Simulation summary

## tetragonal Mo2 Nb1 Ta1 in P4/mmm, #123
r²SCAN results
cell length a: 3.216 Å
lattice parameter c: 6.439 Å